{"formula": "Ba2Cu3O5", "sg": "Immm", "case": "(010) surface, 5.9 Å film", "xc": "HSE06", "work function [eV]": 4.12}
{"formula": "TaNb8", "sg": "I4/mmm", "case": "(100) surface, 14.7 Å film", "xc": "LDA", "work function [eV]": 3.36}
{"formula": "HfTi2Sb (110) surface", "sg": "Cmcm", "case": "7.6 Å thick", "xc": "r²SCAN+D3(BJ)-ATM", "work function [eV]": 3.63}
{"formula": "TaW4", "sg": "I4/m", "case": "(100) surface, 14.2 Å film", "xc": "r²SCAN", "work function [eV]": 4.38}
{"formula": "ScAgZn2", "sg": "Fm-3m", "case": "(110) surface, 13.5 Å film", "xc": "GGA-PBEsol", "work function [eV]": 4.04}
{"formula": "Zr3Pt2AuAl3 (10-10) surface", "sg": "P-62m", "case": "5.9 Å thick", "xc": "r²SCAN", "work function [eV]": 3.58}
{"formula": "Ni5SnAs2", "case": "(001)-oriented slab, thickness ≈ 11 Å, indices referred to the ordered cell, P substituted for the outermost As", "xc": "r²SCAN", "work function [eV]": 5.26}
{"formula": "SrY4Rh5 (110) surface", "sg": "P4/mmm", "case": "9.6 Å thick", "xc": "r²SCAN", "work function [eV]": 3.40}
{"formula": "TeAsCl", "sg": "P63mc", "case": "sheet, 5 layers", "xc": "LDA", "remark": "doubtful", "work function [eV]": 7.19}
{"formula": "HfPd2Ag", "sg": "P4/mmm", "case": "(110) surface, 7.2 Å film", "xc": "r²SCAN", "work function [eV]": 4.41}
{"formula": "MnAl2 (010) surface", "sg": "Fddd", "case": "9.8 Å thick", "xc": "r²SCAN", "remark": "doubtful", "work function [eV]": 4.65}
{"formula": "La2Sc", "case": "(110)-oriented slab, about 10 Å thick, with silver in place of the outermost lanthanum", "xc": "HSE06", "work function [eV]": 3.41}
{"formula": "IrNi4", "case": "(100)-oriented slab, slab thickness ca. 8 Å, Miller indices {310} in the underlying cubic lattice, Cu substitution at the outermost Ni positions", "xc": "HISS", "remark": "doubtful", "work function [eV]": 4.50}
{"formula": "Rh4CoNi5", "sg": "C2/m", "case": "(100) surface, 6.4 Å film", "xc": "HSE06", "work function [eV]": 4.27}
{"formula": "YZrB4 (11-20) surface", "sg": "P6/mmm", "case": "4.8 Å thick", "xc": "r²SCAN", "work function [eV]": 3.56}
{"formula": "W4Mo5 (110) surface", "sg": "I4/mmm", "case": "6.7 Å thick", "xc": "LDA", "work function [eV]": 5.02}
{"formula": "Pd3Ag", "sg": "Pm-3m", "case": "(111) surface, 4.5 Å film", "xc": "r²SCAN+SOC", "work function [eV]": 5.04}
{"formula": "TaSn2", "sg": "Fddd", "case": "(010) surface, 4.9 Å film", "xc": "HSE06", "work function [eV]": 4.20}
{"formula": "HfGeSe (100) surface", "sg": "P4/nmm", "case": "14.7 Å thick", "xc": "r²SCAN", "work function [eV]": 4.41}
{"formula": "AgCuAl (010) surface", "sg": "P21/m", "case": "4.4 Å thick", "xc": "r²SCAN", "work function [eV]": 4.68}
{"formula": "Ag4Cu3", "sg": "C2/m", "case": "(001) surface, 22.6 Å film", "xc": "GGA-PBEsol", "work function [eV]": 4.36}
{"formula": "Y3Pt2AuZn3", "case": "(10-10)-oriented slab, about 13 Å thick, with lanthanum in place of the outermost yttrium", "xc": "HSE06", "work function [eV]": 2.75}
{"formula": "CaRh2Ge2", "sg": "P4/nmm", "case": "(100) surface, 8.4 Å film", "xc": "SOGGA", "work function [eV]": 4.00}
{"formula": "SrPt2Si (11-20) surface", "sg": "P6222", "case": "10.3 Å thick", "xc": "r²SCAN", "work function [eV]": 3.69}
{"formula": "NbRuGe (11-20) surface", "sg": "P-6m2", "case": "10.6 Å thick", "xc": "r²SCAN+D3(BJ)+SOC", "work function [eV]": 4.44}
{"formula": "MoNiAs", "sg": "P-62m", "case": "(10-10) surface, 10.3 Å film", "xc": "HSE06", "work function [eV]": 4.20}
{"formula": "TaNi2Al", "sg": "Fm-3m", "case": "(110) surface, 10.5 Å film", "xc": "LDA", "work function [eV]": 4.67}
{"formula": "La3RhNi2Sn3 (10-10) surface", "sg": "P-62m", "case": "6.4 Å thick", "xc": "r²SCAN", "work function [eV]": 2.56}
{"formula": "CaY2Ru", "sg": "P4/mmm", "case": "(110) surface, 7.2 Å film", "xc": "HISS", "work function [eV]": 3.20}
{"formula": "Hf5Te4 (110) surface", "sg": "I4/m", "case": "7.5 Å thick", "xc": "rev-vdW-DF2", "work function [eV]": 3.70}
{"formula": "Nb3Se4 (0001) surface", "sg": "P63/m", "case": "8.6 Å thick", "xc": "GGA-PBEsol", "work function [eV]": 4.35}
{"formula": "ScZrZn3", "sg": "Cmcm", "case": "(001) surface, 8.5 Å film", "xc": "r²SCAN+D3(BJ)-ATM", "work function [eV]": 4.08}